PBE0-D3(BJ) run on gaseous BMe2(NEtMe) finished: B-C distance (centre to ligand) = 1.586 Å, B-N distance (centre to ligand) = 1.405 Å, intrinsic atomic orbital charge on the central B = 0.32 e, Bader charge on the central B = 2.05 e